DFT results

r²SCAN gives Pt4Al3Ge in R3 a density of states within about 0.4 eV of the Fermi level of 0.225 states/eV per atom. PBE+D3(BJ) predicts that a neutral Ta vacancy (site 2 of 2) in Ta2WMoSe8 in Pmm2 (24-atom cell) (remark: doubtful: the average over energy may be far from the value at the Fermi level itself, and can even change the other way) has a density of states within about 0.4 eV of the Fermi level of 0.569 states/eV per atom. r2SCAN+rVV10 gives a W-for-Nb substitution in A15 Nb$_3$Ge (1 in 24) (remark: doubtful) a density of states within about 0.4 eV of the Fermi level of 0.895 states/eV per atom. WC+SOC predicts that an As-for-P substitution (6-fold site) in TiCrP in P-62m, #189 (16.7% As) has a density of states within about 0.4 eV of the Fermi level of 0.646 states/eV per atom. LDA gives Ta$_3$Sn in Pm-3n, #223 (remark: doubtful: the average over energy may be far from the value at the Fermi level itself, and can even change the other way) a density of states within about 0.4 eV of the Fermi level of 0.917 states/eV per atom. PBE predicts that a Sc-for-Ta substitution in Ta$_2$VC$_3$ in I4/mmm, #139 (25% Sc) has a density of states within about 0.4 eV of the Fermi level of 0.436 states/eV per atom. PBEsol gives a neutral Si vacancy (site 2 of 5) in Si5C3 in Pm (32-atom cell) a density of states within about 0.4 eV of the Fermi level of 0.193 states/eV per atom. r2SCAN+SOC predicts that a neutral Rh-on-Pd antisite defect in RhPd$_2$ in P-3m1, #164 (27-atom cell) has a density of states within about 0.4 eV of the Fermi level of 1.627 states/eV per atom. PBE predicts that Si substituting for Ge in LaCu2Ge2 in I4/mmm (25% Si) has a density of states within about 0.4 eV of the Fermi level of 0.289 states/eV per atom. r²SCAN predicts that a neutral Sn-site vacancy in NiAs-type SnCu (32-atom cell) has a density of states within about 0.4 eV of the Fermi level of 0.302 states/eV per atom. r²SCAN gives an As-for-Si substitution (site 7 of 7) in Sn$_3$Si$_7$ in R3m, #160 (4.76% As) a density of states within about 0.4 eV of the Fermi level of 0.108 states/eV per atom. PBEsol gives an As-for-Sn substitution (next to 4 Au and 2 Cu) in Au$_2$CuSn$_3$ in Cmc2$_1$, #36 (16.7% As) a density of states within about 0.4 eV of the Fermi level of 0.368 states/eV per atom.